When C6H8N4S (C2/c) is calculated with r2SCAN+rVV10 shifted to the HSE06 gap, the photon energy hν at the 1 per micron onset of direct absorption is 3.97 eV, the computed onset–gap separation (E_onset − E_gap) is 0.07 eV, the photon energy hν at the 10 per micron onset of direct absorption is 4.09 eV, the absorption coefficient at 589 nm from direct transitions is 0.00 per μm and the ideal solar cell efficiency for a 0.5 μm thick absorber with direct absorption only is 0.0 %.